monoclinic PbSnTi$_2$Ta$_4$ in C2 | r2SCAN | average distance from Ti to its 14 nearest neighbors 3.090 Å | average distance from Ta to its 14 nearest neighbors 3.080 Å
tetragonal Ni$_3$Pt$_4$Fe in I4/mmm, (1 0 0) surface plane, 7.6 Å thick | PBEsol | electron work function 5.32 eV
orthorhombic MnSeO$_4$ in Cmcm | r2SCAN | ρ$_{calc}$ 4.169 g cm⁻³ | ⟨d$_{NN}$⟩ 1.727 Å | lattice parameter a 5.573 Å | length of lattice vector b 8.351 Å | cell length c 6.774 Å | average distance from Se to its 4 nearest neighbors 1.659 Å [experimental value: density 4.311 g/cm³ (α, NiSO4 type, X-ray density)]
Zn2SiO4-V in Imma, Ni substituting for Si, 1 in 4 | r2SCAN+rVV10 (remark: doubtful: it includes the strain energy of another functional's geometry) | substitutional energy 7.51 eV
tetragonal Ir$_4$Ru$_5$ in I4/mmm, (1 0 0) surface plane, 16.1 Å thick | LDA | electronic density of states near the Fermi level (within about 0.2 eV) 1.124 states/eV per atom
Mg3ZnO4 in P-43m, P substituting for O, 1 in 16 | r2SCAN | substitutional energy 7.19 eV
hexagonal Al$_3$NiSc$_3$Si$_2$ in P$\bar{6}$2m, (10$\bar{1}$0) surface plane, 22.7 Å thick | PBEsol | electron work function 3.46 eV
rhombohedral Au$_2$SbTe in R$\bar{3}$m | PBEsol | lowest zone-center optical phonon frequency (negative if imaginary) 56.58 cm^-1